| Formula | Space group | Theory | Result |
|---|---|---|---|
| CoFe3Zr2 | P6_3/mmc | r²SCAN | dNN(Fe–Co) 2.50 Å; dNN(Zr–Fe) 2.91 Å |
| CoMg2Cs3H9 | C2/m | r²SCAN | dNN(Co–H) 1.60 Å; dNN(Mg–H) 1.94 Å; dNN(Cs–H) 2.91 Å |
| Mn7Fe(PO4)12 | P1 | r2SCAN+U | dNN(P–O) 1.51 Å; dNN(Mn–O) 1.85 Å; dNN(Fe–O) 1.91 Å |
| Cu2DySi2 | I4/mmm | r²SCAN | nearest-neighbour Si–Si distance 2.34 Å; dNN(Cu–Si) 2.37 Å; dNN(Dy–Si) 3.03 Å |